Simulation summary

MgLaPd2Ga (space group I-4m2), Pb substituting for Ga, 1 in 5
functional: HSE06
substitutional energy: 0.53 eV

In2Zr9Mg (space group P4/mmm), neutral interstitial N, 24-atom cell
functional: GGA-PBEsol
density of states N(E) averaged over approximately E_F ± 0.4 eV: 0.919 states/eV per atom

NiNbSi (space group Imma), neutral Nb vacancy defect, 36-atom cell
functional: r²SCAN
density of states N(E) averaged over approximately E_F ± 0.4 eV: 0.617 states/eV per atom

BaAlInPo4 (space group I222)
functional: HSE06
remark: doubtful: it includes the strain energy of another functional's geometry
mixing energy relative to BaAl2Po4 and BaIn2Po4 in the I422 structure: 2.378 meV atom⁻¹